crystal	symmetry	case	functional	remark	result
Mo3VS6Se2	P-6m2, no. 187	Sb_S (site 2 of 3), 1-in-18 replacement	PBEsol+DMFT	-	largest lasting moment of a d shell in the paramagnet 0.602 μB; largest instantaneous moment of a d shell 1.891 μB
LaScCu4	P6/mmm, no. 191	(10-10) face, 7.3-Å-thick slab	HSE06	-	calculated band gap 0.0 eV
SrRuSb2	P4/nmm	(100) surface, 10.9 Å film	r2SCAN+D3(BJ)-ATM	-	work function 4.0 eV
CaCu6As2	P4/mmm, no. 123	neutral As_i, 36-atom host supercell	PBEsol	-	density of states within about 0.4 eV of the Fermi level 0.324 states/eV per atom
RhCoP	P4/nmm	(100) surface, 14.0 Å film	r²SCAN	-	work function 5.0 eV
MgAcReO6	P312, no. 149	(11-20) face, 10.5-Å-thick slab	r²SCAN	-	mean distance to the nearest neighbour 1.916 Å; distance between the film's outermost nuclei 11.06 Å; shortest distance between two atoms 1.714 Å
SiC2N4	Pn-3m, no. 224	-	B1WC	-	calculated widest gap near the Fermi level 5.645 eV; calculated gap between filled and empty levels 5.645 eV
YSc3Al2N6	Cm, no. 8	-	r²SCAN	-	hole mass (harmonic mean over directions) 0.441 m_e; shear modulus (Hill average) 132.9 GPa; Young's modulus (Hill average) 328.2 GPa; energy of mixing from Sc2AlN3 and Y2AlN3 in the C2/m structure 31.04 meV/atom; Poisson's ratio (Hill average) 0.235; longitudinal speed of sound in a polycrystal 9.160 km/s
Ga3AlN2P2	R3m	-	vdW-DF3-opt2	-	density of states within about 0.2 eV of the Fermi level 0.079 states/eV per atom
KBr2	C2/m	(010) surface, 7.4 Å film	HSE06	-	calculated smallest direct gap 3.205 eV
CuAsO2	P-1, no. 2	2D form, 3-layer	rVV10	-	hole mass (harmonic mean over directions) 1.068 m_e
Ba2ZnAsSb	P21/m, no. 11	-	SevenNet-0 (machine-learned potential)	-	bulk modulus 27 GPa
NbCl2BrI	Immm	neutral Cu interstitial, 30-atom cell	r2SCAN+D3(BJ)	-	net spin moment of the cell 1 μB; largest spin moment on one atom 0.239 μB
MgNiIn	Pnma, no. 62	(100) face, 17.0-Å-thick slab	PBEsol	-	surface energy 1.2 J/m2
Pt7SbS8	P1, no. 1	middle dopant–dopant configuration	LDA	doubtful: it includes the strain energy of another functional's geometry	interaction energy of the pair (negative for attraction) 0.534 eV
zinc dioxide	Fm-3m, no. 225	-	MACE-MPA-0 (machine-learned potential)	-	volume 11 Å³/atom